PBEsol run on monoclinic Pb3Cd2S3Te2 in Cm, No. 8, Pb_Te^{0} (site 1 of 2), supercell size: 30 atoms (remark: doubtful) finished: net spin moment of the cell = 0.208 μB, largest spin moment on one atom = 0.036 μB